Calculated properties

Compound; Case; Theory; Remark; Minimum energy thermochemically required for the reaction at 0 K [eV]
gas-phase dissociative electron attachment e⁻ + Te(NH2)(NHtBu) → Te(NH2) + NHtBu⁻; -; CCSD(T)//ωB97X-D3(BJ); not checked against measurements; 1.39
gas-phase ion-pair formation e⁻ + CH2NMe2 → NMe2⁺ (rearranged) + CH2⁻ + e⁻; parent molecule: dimethylaminomethyl radical; B2GP-PLYP-D3(BJ)//ωB97X-D3(BJ); not checked against measurements; 9.25
gas-phase dissociative ionization e⁻ + P(OH)(OiPr)2 → P(OH)(OiPr) + OiPr⁺ (rearranged) + 2 e⁻; -; PBE0-D3(BJ)//ωB97X-D3(BJ); not checked against measurements; 9.49
gas-phase dissociative electron attachment e⁻ + SeH(OSiMe3) → Se(OSiMe3) + H⁻; -; ωB97M-V//ωB97X-D3(BJ); not checked against measurements; 2.17
ion-pair production in the gas phase (e + FeF(CO)3 → CO⁺ + FeF(CO)2⁻ + e); -; CCSD(T)//ωB97X-D3(BJ); "not checked against measurements; some of this molecule's thresholds have a large triples correction; a ground state's spin is unsure"; 12.90
gas-phase ion-pair formation e⁻ + Co(CO)(NO)(CNMe) → Co(CO)(NO)⁺ + CNMe⁻ (as loosely held pieces) + e⁻; CNMe: methyl isocyanide; CCSD(T)//ωB97X-D3(BJ); "not checked against measurements; some of this molecule's thresholds have a large triples correction"; 9.48
gas-phase dissociative ionization e⁻ + 4-MeOC6H4NH2 → C7H8NO⁺ (SMILES COc1ccc([NH])cc1) + H + 2 e⁻; parent molecule: 4-methoxyaniline; CCSD(T)//ωB97X-D3(BJ); -; 10.72
gas-phase dissociative ionization e⁻ + Al(CH2tBu)Cl2 → AlCl2 + CH2tBu⁺ (rearranged) + 2 e⁻; -; CCSD(T)//ωB97X-D3(BJ); not checked against measurements; 10.06
the gas-phase ion-pair formation e⁻ + W(CO)3(NH3) → W(CO)3⁻ + NH3⁺ + e⁻; -; CCSD(T)//ωB97X-D3(BJ); not checked against measurements; 9.86
gas-phase dissociative ionization e⁻ + SbH(tBu)2 → SbH(tBu) + tBu⁺ + 2 e⁻; -; r2SCAN-D4//ωB97X-D3(BJ); not checked against measurements; 8.50
gas-phase ion-pair formation e⁻ + Mo(CO)(PH3) → Mo(PH3)⁻ (as loosely held pieces) + CO⁺ + e⁻; -; r2SCAN-D4//ωB97X-D3(BJ); "not checked against measurements; a ground state's spin is unsure; the neutral has a lower form"; 15.15
gas-phase dissociative ionization e⁻ + Y(vinyl)3 → Y(vinyl)2 + C2H3⁺ + 2 e⁻; -; PBE0-D3(BJ)//ωB97X-D3(BJ); not checked against measurements; 12.06